DFT results

| crystal | space group | system | theory | remark | result | experiment |
|---|---|---|---|---|---|---|
| TiPd2Sn | - | (100) film, about 8 Å thick ({110} on the underlying tetragonal axes), with Rh for the outermost Pd | HISS | - | calculated VBM–CBM gap 0.00 eV | - |
| I1 S1 Y1 | Pmmn | nanosheet, 2 layers | HISS | - | EA 3.51 eV | - |
| K2Li2ZrTe4 | C222 | Nb substituting for Zr, 1 in 4 | HLE16 | - | total spin magnetic moment of the cell 0.989 μB; highest spin magnetic moment among all atomic sites 1.130 μB | - |
| Hf1 Ni1 Zn11 | P-1 | neutral V_Zn (next to 2 Ni and 8 Zn), 26-atom cell, from the pure elements | DFT-r2SCAN | - | E_form 1.06 eV | - |
| K2LaReN4 | I-4 | (100) surface, 15.2 Å film | DFT-r2SCAN | - | EA 1.38 eV | - |
| Mg4STe3 | Pmn21 | O substituting for S, 1 in 4 | DFT-r2SCAN | doubtful | substitution energy E_sub -1.38 eV | - |
| Ga1 Pt1 V1(110) surface | I4mm | 9.8 Å film | r2SCAN+SOC | - | E_surf 1.85 J m-2 | - |
| C1 Co1 Fe1 Ge2 La2 | Cm | - | DFT-PBEsol | - | N(E) within ~0.2 eV of EF 0.646 states/eV per atom; polycrystalline shear modulus in the Voigt-Reuss-Hill approximation 48.67 GPa; polycrystalline Young's modulus (Hill) 125.5 GPa; ν (Hill average) 0.289; polycrystalline P-wave velocity 4.713 km s⁻¹; transverse elastic wave velocity in the polycrystal 2.567 km s⁻¹ | - |
| Cd4 Hg3 Se4 Te4 Zn1 | Cm | - | Stillinger-Weber (force field) | - | transverse elastic wave velocity in the polycrystal 1.712 km s⁻¹; Debye temperature from elastic constants 183.4 K | - |
| Ag4 Ga3 In1 La2 | P-4m2 | neutral V_La, 30-atom cell | r2SCAN+D3(BJ)-ATM | - | N(E) within ~0.4 eV of EF 0.523 states/eV per atom | - |
| Pd1 Ru5 Zr6 | Immm | - | DFT-PBEsol | - | formation energy from the elements -0.61 eV per atom | - |
| C4 Ta3 Ti1 | I4/mmm | - | DFT-r2SCAN | - | volume 10.9 Å³/atom | - |
| bcc Ta(311) surface | - | 6.4 Å film | DFT (LDA) | - | E_vac − EF 4.17 eV | Ta (Im-3m): work function 4.2 eV (thermionic cathode) |
| MgYSc2Zn4 | R-3m | - | rev-vdW-DF2 | - | N(E) within ~0.4 eV of EF 0.672 states/eV per atom | - |
| C1 Hf1 Si1 Zr1(110) surface | P4/mmm | 12.5 Å film | DFT-r2SCAN | - | N(E) within ~0.2 eV of EF 0.202 states/eV per atom | - |
| Bi4SeS | P-3m1 | Te substituting for Se, 1 in 6 | BLYP | doubtful: it includes the strain energy of another functional's geometry | substitution energy E_sub 0.31 eV | - |
| Ag1 Cu1 Hf2 Mg2 Zn2 | P-4m2 | - | optB86b-vdW | doubtful | N(E) within ~0.4 eV of EF 0.376 states/eV per atom | - |
| RhCo4 | R-3m | - | DFT-PBEsol | - | transverse elastic wave velocity in the polycrystal 3.434 km s⁻¹; Debye temperature from elastic constants 508.7 K | - |
| Au1 In1 Mg2 | P4/mmm | - | MS-B86bl | - | N(E) within ~0.4 eV of EF 0.337 states/eV per atom | - |
| As4 Ga5 Sb1 | I-4 | - | sX-LDA | - | calculated direct band gap 0.896 eV | - |
| Al3 Hf2 Pt3 Zr1 | Amm2 | - | MS2 | doubtful: the cells may differ in a second way, such as a distortion that only some of them made, so their differences needn't come from the stated change | N(E) within ~0.4 eV of EF 0.584 states/eV per atom | - |
| In2 S3 | - | As_S (site 3 of 3) in a sheet, 1 in 12 | DFT (LDA) | - | total spin magnetic moment of the cell 1 μB; highest spin magnetic moment among all atomic sites 0.830 μB | - |
| Ta2NbC3 | P-3m1 | (10-10) surface, 5.4 Å film | DFT-PBEsol | - | calculated VBM–CBM gap 0.00 eV | - |
| CaPd6Bi | P4/mmm | Ti substituting for Ca, 1 in 4 | optB88-vdW | - | N(E) within ~0.4 eV of EF 0.485 states/eV per atom | - |